Simulation summary

At the transition-state theory on optB88-vdW//r2SCAN+rVV10 level, the reaction O-H* + ZnEt2 → O-ZnEt* + C2H6 (ZnEt2 = diethylzinc) at a full inhibitor layer of butanethiol (bound by BuSH + OH* → C4H9S* + H2O; 3.3 per nm²), less one molecule per cell, on amorphous HfO2 surface with an OH density of 6.7 nm⁻² (cell footprint 1.19 nm², gas pressure set to 10 Pa) (remark: not checked against measurements; one patch of a glass that a learned potential made; with estimated vibrations) shows a log10 of the net rate per site in s⁻¹, ignoring competing reactions (150 °C) of 1.6, a log10 of the net rate per site in s⁻¹, ignoring competing reactions (250 °C) of 1.1 and a log10 of the net rate per site in s⁻¹, ignoring competing reactions (350 °C) of 0.8.